DFT results

formula	space group	system	theory	result	lab value
MgCdIn	I41/amd	-	r2SCAN	theoretical density 6.24 g/cc; atomization energy per atom 1.81 eV atom⁻¹; density of states at the Fermi energy 0.333 per eV per atom	-
Ga2SiAs2	Imm2, No. 44	-	r2SCAN	total magnetic moment per atom 0.0 μ_B/atom	-
Cs2TeSe2	Imm2, No. 44	gap: HSE06, wavelength: 589, thickness: 500	an independent-particle absorption spectrum (r²SCAN+rVV10, shifted to HSE06's gap)	calculated absorption onset offset E_onset − E_g 1.20 eV; variation of the optical absorption onset with polarisation 0.11 eV; abs. coeff. (589 nm) 0.14 per μm; photovoltaic efficiency limit for an absorber thickness of 500 nm 8.3 %; refractive index at 589 nm 2.92; birefringence Δn at 589 nm 1.339	-
CoPS	Pmn21	temperature: 300	r2SCAN	4-phonon to total scattering rate ratio for heat-carrying modes (phonon BTE, r2SCAN, 300 K) 4 %; κ-weighted median phonon MFP (r2SCAN, BTE, 300 K) 79.5 nm	-
RbBa3Bi4O12	Im-3m, No. 229	-	r2SCAN	V/N 16 Å^3/atom	-
LiOs2Be7Si2	P3m1, No. 156	-	r²SCAN with the coupling to phonons	r2SCAN Sommerfeld coefficient 16.59 mJ/(mol K²)	-
LuGaAl2	P4/mmm, No. 123	-	r2SCAN	V/N 18 Å^3/atom	-
Cs3AuCN2	Pmmm, No. 47	-	r²SCAN+rVV10	total magnetic moment per atom 0.0 μ_B/atom	-
Li2Ca2S3	R-3m, No. 166	-	r²SCAN+rVV10	total magnetic moment per atom 0.0 μ_B/atom	-
AsTe	R-3m, No. 166	-	r²SCAN+rVV10	V/N 25 Å^3/atom	-
Li3CoNi3Al7	R3m, No. 160	-	r2SCAN	theoretical density 4.31 g/cc; decomposition energy ΔE_d (compound minus competing phases) 9 meV atom⁻¹; atomization energy per atom 3.95 eV atom⁻¹; density of states at the Fermi energy 0.25 per eV per atom	-
YCoC2	Amm2	-	r²SCAN, from the Fermi surface	average plasma frequency 2.11 eV	-
KNaSiF6	P312, No. 149	-	r2SCAN	enthalpy of formation -3.4 eV atom⁻¹	-
2H-LiTaS2	P63/mmc	-	r2SCAN	hole effective mass in the heaviest direction 0.58 m₀; separation ΔE between the top valence band and the next lower band at the hole band edge 1.05 eV; closest approach in energy of the next band to the lowest conduction band in the vicinity of the CBM 0.55 eV; minimum VB1–VB2 splitting over states near the VBM 0.72 eV; absolute CBM offset between spin channels 0.00 eV; magnitude of the exchange splitting of the valence band edge 0.00 eV	-
Li5Hg3	P63/mcm, No. 193	-	r2SCAN	width of the photon-energy interval showing hyperbolic behaviour 0.00 eV; CIE 1976 a,b chroma 3; CIE 1976 lightness (L*) 94; a* (redness/greenness) -2; b* color value (+ yellow, − blue) 3; lowest principal plasma energy 4.80 eV	-
LiBr3·2H2O	P2/m, No. 10	-	r²SCAN+rVV10	frequency of the lowest-lying optic mode at the zone centre -46 cm⁻¹; highest zone-centre phonon wavenumber with the longitudinal-optical (LO) correction 3727 cm⁻¹	-
VO(PO4)	C2/m	-	r²SCAN+rVV10	enthalpy of formation -2.4 eV atom⁻¹	VO(PO4) (phase not stated): formation enthalpy -1658.5 kJ/mol (298 K)
Ca3Ru(CN)4	P-1, No. 2	-	r²SCAN+rVV10	total magnetic moment per atom 0.0 μ_B/atom	-
Y6Ru2N3	P4/mmm, No. 123	-	r²SCAN+rVV10	spin polarization of the current (negative for minority spin) 0.0 %; Fermi velocity (RMS average) 5.17 10⁵ m/s; smallest principal value of the plasma frequency tensor 1.20 eV; electron mean free path–resistivity product λρ_0 19.9 10⁻¹⁶ Ω m²; product of bulk resistivity and mean free path along the most favourable axis 13.9 10⁻¹⁶ Ω m²; resistivity scaling figure of merit ρ_0 × λ (worst axis) 141.4 10⁻¹⁶ Ω m²	-
SrAuSb	P-6m2, No. 187	-	PBEsol	theoretical density 8.09 g/cc; density of states at the Fermi energy 0.30 per eV per atom	-
CaNiGeH	P4/nmm, No. 129	wavelength: 633, thickness: 10	PBEsol, for the best-conducting or the mean polarisation	energy of the lowest-lying plasmon mode for the most conducting or the mean polarization 14.72 eV	-
Mg4NiGeH4	P-42m, No. 111	-	HSE06	calculated band gap 0.0 eV	-
TlTeO2F	Cm, No. 8	-	r²SCAN, static, by perturbation theory	powder-averaged static SHG coefficient 8.96 pm/V; static SHG d_max (parallel polarizations) 19.82 pm/V	-
Ag2ZnCl4	I-42m, No. 121	-	r²SCAN+rVV10	theoretical density 3.86 g/cc; decomposition energy ΔE_d (compound minus competing phases) 55 meV atom⁻¹; atomization energy per atom 2.83 eV atom⁻¹	-
RbGaF4	Cmcm, No. 63	-	r²SCAN+rVV10	theoretical density 4.12 g/cc; decomposition energy ΔE_d (compound minus competing phases) 23 meV atom⁻¹; atomization energy per atom 4.28 eV atom⁻¹	-
cubic LiWO3	Pm-3m, No. 221	-	r2SCAN	spin polarization of the current (negative for minority spin) 0.0 %; smallest principal value of the plasma frequency tensor 5.43 eV; ħω_p (largest principal component) 5.43 eV; electron mean free path–resistivity product λρ_0 13.7 10⁻¹⁶ Ω m²; product of bulk resistivity and mean free path along the most favourable axis 13.7 10⁻¹⁶ Ω m²; resistivity scaling figure of merit ρ_0 × λ (worst axis) 13.7 10⁻¹⁶ Ω m²	-
KAgSb	P63/mmc	-	PBEsol	theoretical density 4.67 g/cc; density of states at the Fermi energy 1.03 per eV per atom	-
RbAlSiO4	Pna21, No. 33	-	r2SCAN	hydrostatic piezoelectric charge coefficient 1.1 pC/N; algebraically smallest principal piezoelectric strain constant under a polar-axis field -2.8 pC/N; max. piezoelectric shear coefficient d_shear 10.9 pC/N	-
PtTe	P-3m1, No. 164	-	r²SCAN+rVV10	enthalpy of formation -0.3 eV atom⁻¹	-
KMn2SbSe	Cmcm	-	r²SCAN+rVV10	hole effective mass in the heaviest direction 3.97 m₀; separation ΔE between the top valence band and the next lower band at the hole band edge 0.09 eV; closest approach in energy of the next band to the lowest conduction band in the vicinity of the CBM 0.02 eV; minimum VB1–VB2 splitting over states near the VBM 0.00 eV	-
HfVNiRh5	P4/mmm, No. 123	-	r2SCAN	theoretical density 12.07 g/cc; atomization energy per atom 5.95 eV atom⁻¹; density of states at the Fermi energy 0.628 per eV per atom	-
Be7SiN6	R-3m, No. 166	no spin	r2SCAN	theoretical density 2.86 g/cc; atomization energy per atom 5.51 eV atom⁻¹	-